Calculated properties

1. Hf0.5Zr0.5O2 in the antipolar Pbca structure with a cation-site Ti doping level of 6.25%, clamped to the polar phase's (001) plane at +2% biaxial strain, in its own lowest orientation, one quasi-random Hf15Zr15Ti2O64 cell: DFT (PBEsol) (remark: not checked against measurements) energy relative to the polar o-phase (Pca2_1) film -12.4 meV per formula unit
2. amorphous InGaZnO4 generated with a cooling rate of 270 K/ps, O atom (of a hydroxyl; neighbours Zn at 2.06 Å (which has 4 O), In at 2.11 Å (5 O), Zn at 2.26 Å (5 O); H at 0.978 Å; 0.98 Å from the defect) at interstitial H (charge +1; as a hydroxyl; nearest metals Zn at 2.2 Å, Ga at 2.4 Å, Zn at 2.6 Å, Zn at 2.7 Å and In at 2.7 Å): DFT (r2SCAN) (remark: not checked against measurements; a learned potential made the glass; without the cell's charged background, about 0.2 eV higher per unit of positive charge; with the core hole its sign may differ) O 1s binding energy shift without final-state effects, relative to the O average in the defect-free film 0.66 eV, initial-state oxygen 1s core-electron binding energy minus that of the same atom without the defect 0.81 eV
3. Mo3Si (Pm-3n), randomly placed Si atoms on Mo sites, 3.1 per 100 lattice sites, or 4% of the Mo sites, atoms at rest, averaged over directions: PBEsol + Kubo-Greenwood (remark: not checked against measurements) residual resistivity ρ0 44.8 micro-ohm cm, ratio of residual resistivity ρ0 to defect content 14 μΩ cm per % of sites
4. non-crystalline Si3N4 with 4.3 surface NH2 and 4.3 surface NH per square nanometer, reaction RuO4 → RuO4* (in which the surface's Si-N bond parts) at a full inhibitor layer of pivalic acid (bound by tBuCOOH + NH2* → C5H9O2* + NH3; 3.4 per nm²), 1.16 nm² cell, gas at 10 Pa: transition-state theory on optB88-vdW//r2SCAN+rVV10 (remark: not checked against measurements; a structure isn't fully relaxed; from a constrained structure, not a true saddle; its edge-sharing tetrahedra may be unusually reactive; its electronic state is in doubt; one patch of a glass that a learned potential made; other bonds change too; the slab has a lower form; with estimated vibrations) log10 of the rate constant from the adsorbed state in s⁻¹ at 250 °C -28.6
5. gas-phase dissociative electron attachment e⁻ + Si(CH2tBu)(OMe)3 → Si(CH2tBu)(OMe)2 + OCH3⁻: PBE0-D3(BJ)//ωB97X-D3(BJ) (remark: not checked against measurements) minimum energy thermochemically required for the reaction at 0 K 3.56 eV
6. bixbyite In2O3 (Ia-3), Al on In's site, on the In site with 6 O neighbours at a mean 2.18 Å, net spin 1 μB at charge +1 and 0 μB at charge 0, in a metastable form at charge +1: DD-r2SCAN (remark: from an extrapolated curve; such barriers missed their lab check, and real ones can be far lower) Marcus electron-capture barrier, q = +1 0.48 eV
7. gaseous SiH3(iPr-amd)⁺, doublet, rearranged, cation of: (N,N'-diisopropylacetamidinato)silane: ωB97X-D3(BJ) ZPE 7.541 eV
8. an isolated pair of neutral V and Os atoms, lowest electronic state found, spin-unrestricted: scalar-relativistic r2SCAN expectation value of the S² operator with the atoms 1.3 Å apart 0.75, expectation value of the S² operator with the atoms 1.4 Å apart 0.76, expectation value of the S² operator with the atoms 1.5 Å apart 0.77, expectation value of the S² operator with the atoms 1.6 Å apart 0.78, expectation value of the S² operator with the atoms 1.8 Å apart 1.06
9. h-BN-like Al0.67Sc0.33N with 4.17% Lu substitution on the cation sublattice, layers constrained to be planar, stress-free, one quasi-random Al30Sc16Lu2N48 cell: DFT (r2SCAN) (remark: not checked against measurements) total energy difference with respect to the wurtzite phase 87.1 meV per formula unit
10. amorphous HfO2 with 6.7 OH per nm², HfCl4 adsorbed on a full inhibitor layer of butanethiol (bound by BuSH + OH* → C4H9S* + H2O; 3.3 per nm²), less one molecule per cell,, 1.19 nm² cell: rev-vdW-DF2//r2SCAN+rVV10 (remark: not checked against measurements; one patch of a glass that a learned potential made) ΔE_ads for the molecularly adsorbed state (negative = stable) -1.50 eV
11. reaction Rh(Cp)* + O* → Rh(cyclo[CCHCHCHCH])* + OH* on Rh(211): harmonic transition-state theory on RPBE//rev-vdW-DF2 log10(kf/s⁻¹) at 200 °C, per site at unit coverages 0.6, log10(kf/s⁻¹) at 300 °C, per site at unit coverages 2.7, log10(kf/s⁻¹) at 400 °C, per site at unit coverages 4.3, log10 of the backward rate constant in site⁻¹ s⁻¹ at 300 °C and unit coverages 4.3
12. non-crystalline In–Ga–Zn oxide with [In]:[Ga]:[Zn] = 2:1:2, In atom (bonded to 5 O; to 6 O without the defect; 2.29 Å from the defect) at an O vacancy (charge +2; the missing O was bonded to 3 In and 1 Zn; nearest metals In at 2.1 Å, Zn at 2.1 Å, In at 2.3 Å, In at 2.7 Å and In at 3.3 Å): HSE06 on r2SCAN geometries (remark: such values missed their lab check, which had only other elements; a learned potential made the glass; the sign means little, as η is near 1) ¹¹⁵In NMR quadrupolar coupling parameter C_Q 129 MHz
13. Zr2Si (I4/mcm), off-center Cl on Zr's site: DFT (PBEsol) (remark: not checked against measurements) ΔEf relative to the most stable Cl site (Zr-rich limit set by E_f = 0 for a native defect) 5.04 eV, ΔEf relative to the most stable Cl site (Si-rich limit set by E_f = 0 for a native defect) 0.00 eV, formation energy relative to the most stable Cl site, at the midpoint of the chemical potential range 2.28 eV
14. gaseous ZrCl2(NEt2)⁻, singlet, anion of: dichloro(diethylamido)zirconium: ωB97X-D3(BJ) ZPE 3.818 eV
15. LuSi (lutetium silicide) (Cmcm), Cl at an interstitial site: DFT (r2SCAN) (remark: not checked against measurements) ΔEf relative to the most stable Cl site (Lu-rich limit set by E_f = 0 for a native defect) 3.33 eV, ΔEf relative to the most stable Cl site (Si-rich limit set by E_f = 0 for a native defect) 0.81 eV, formation energy relative to the most stable Cl site, at the midpoint of the chemical potential range 1.55 eV
16. amorphous In-Ga-Zn oxide (In:Ga:Zn = 4:2:3), O atom (bonded to 2 Ga and 1 Zn; 3.70 Å from the defect) at interstitial H (charge -1; as a hydroxyl; nearest metals Zn at 2.3 Å, Ga at 2.5 Å, Zn at 2.6 Å, In at 2.8 Å and Zn at 2.9 Å): DFT (r2SCAN) (remark: not checked against measurements; a learned potential made the glass; it may ionize in a larger cell; metals trap two of the electrons, and in HSE06 such forms are almost never as stable as charge +1; includes a lasting rearrangement of the glass; without the cell's charged background, about 0.2 eV higher per unit of positive charge; with the core hole its sign may differ) O 1s binding energy shift without final-state effects, relative to the O average in the defect-free film 0.07 eV, initial-state oxygen 1s core-electron binding energy minus that of the same atom without the defect -0.12 eV